DFT results

monoclinic PdTcO4 (space group P21/c), +1.5% biaxial strain parallel to (001) by MACE-MPA-0 (machine-learned potential) -> V/N 11.7 Å^3/atom
monoclinic AlB2N3 (space group Cm) by r2SCAN+rVV10 -> V/N 9.1 Å^3/atom